crystal	symmetry	method	result
Ti6RuSi2	P-62m	r²SCAN	mean Bader basin volume (Ti) 11.8 Å³; mean Bader basin volume (Ru) 24.2 Å³; mean Bader basin volume (Si) 23.0 Å³
lithium zinc phosphide (LiZnP)	F-43m, cubic	r²SCAN	mean Bader basin volume (Li) 3.3 Å³; mean Bader basin volume (Zn) 15.2 Å³; mean Bader basin volume (P) 27.9 Å³
K$_{3}$Er$_{3}$SnS$_{8}$	R-3m, rhombohedral	r2SCAN+rVV10	mean Bader basin volume (K) 21.2 Å³; mean Bader basin volume (Er) 14.8 Å³; mean Bader basin volume (Sn) 15.0 Å³; mean Bader basin volume (S) 32.4 Å³
La$_{2}$Ir$_{3}$Ga$_{5}$	Ibam, orthorhombic	r²SCAN	mean Bader basin volume (La) 20.8 Å³; mean Bader basin volume (Ir) 23.7 Å³; mean Bader basin volume (Ga) 15.3 Å³
Ti$_{2}$O(PO$_{4}$)$_{2}$	P-1, triclinic	r²SCAN	mean Bader basin volume (Ti) 7.8 Å³; mean Bader basin volume (P) 2.8 Å³; mean Bader basin volume (O) 16.9 Å³
Mg$_{3}$Ag$_{2}$Al$_{7}$	R-3m, rhombohedral	r²SCAN	mean Bader basin volume (Mg) 7.3 Å³; mean Bader basin volume (Ag) 26.9 Å³; mean Bader basin volume (Al) 20.6 Å³
TiNbC$_{2}$	P4/mmm, tetragonal	r²SCAN	mean Bader basin volume (Ti) 8.0 Å³; mean Bader basin volume (Nb) 10.5 Å³; mean Bader basin volume (C) 12.2 Å³
MoGa$_{12}$Al$_{6}$	R-3, rhombohedral	r²SCAN	mean Bader basin volume (Mo) 22.0 Å³; mean Bader basin volume (Ga) 20.1 Å³; mean Bader basin volume (Al) 12.0 Å³
Ta$_{2}$Se$_{9}$	C2/c, monoclinic	r2SCAN+rVV10	mean Bader basin volume (Ta) 13.1 Å³; mean Bader basin volume (Se) 28.4 Å³
BaRh$_{2}$Ga$_{9}$	P6/mmm, hexagonal	r²SCAN	mean Bader basin volume (Ba) 27.2 Å³; mean Bader basin volume (Rh) 19.0 Å³; mean Bader basin volume (Ga) 18.0 Å³
LaIr$_{2}$Si	I4$_{1}$/amd, tetragonal	r²SCAN	mean Bader basin volume (La) 19.6 Å³; mean Bader basin volume (Ir) 23.0 Å³; mean Bader basin volume (Si) 10.2 Å³
Sc$_{2}$Nb$_{4}$Zn$_{3}$C$_{3}$	C2/c, monoclinic	r²SCAN	mean Bader basin volume (Sc) 11.5 Å³; mean Bader basin volume (Nb) 14.6 Å³; mean Bader basin volume (Zn) 20.7 Å³; mean Bader basin volume (C) 12.6 Å³